Calculated properties

formula  system  theory  remark  Y 3d5/2 photoelectron peak position on a vacuum-referenced binding-energy scale calibrated with one experimental line [eV]
fluorinated bixbyite Y2O3(111), with 3.1 bridging F per nm²  surface Y atom (bonded to 5 O; 1.1 Å below the surface's top heavy atom; one of 3 alike)  HSE06 ΔSCF on r2SCAN+rVV10 geometries  its lab check passed, but had no case like this; its calibration, in a metal, may not carry over; less sure for a transition metal in a compound  161.09